Computed values

| Compound | Symmetry | Case | Functional | Remark | Result |
|---|---|---|---|---|---|
| B2 Co1 Fe1 | #38 | - | MACE-MPA-0 (machine-learned potential) | - | lowest zone-center optical phonon frequency (negative if imaginary) 221.1 1/cm |
| ordered SnTe0.25S0.75 | #221 | - | PBE | doubtful: it includes the strain energy of another functional's geometry | E_f -0.30 eV atom⁻¹ |
| Cd4 O3 S1 | #215 | - | PBE+D3(BJ) | - | maximum phonon frequency at Γ (simulation cell) 425.3 1/cm; energy of mixing ΔE_mix (reference states: CdO and CdS, both in space group F-43m) 41.50 meV per atom |
| Hf2 O8 Sn1 Ti1 | #8 | - | PBEsol | - | average volume per atom 13.2 A^3/atom |
| Co1 Si1 Ti1 | #157 | - | r2SCAN | - | lattice constant a 5.976 angstrom; unit cell dimension c 3.705 angstrom |
| C1 Si7 | #38 | - | PBE | - | lattice constant a 3.663 angstrom; unit-cell edge length b 7.394 angstrom; unit cell dimension c 10.44 angstrom |
| Ge1 O4 Ti1 | #65 | (010) surface plane, 16.3 Å film | revPBE | - | electron affinity 6.37 eV |
| cubic CsHgCl3 | #221 | - | PET-OMat-S (machine-learned potential) | - | modulus of rigidity (Hill average) 10.70 GPa; Young's modulus (Voigt–Reuss–Hill average) 28.39 GPa; elastic constant C11 44.87 GPa; elastic constant C12 18.33 GPa; elastic constant C44 9.27 GPa; VRH Poisson's ratio 0.326 |